DFT results

crystal & space group & functional & average distance from V to its 4 nearest neighbors [angstrom] \\
\hline
Ca2V3O8 & C2/m, No. 12 & HSE06 & 1.868 \\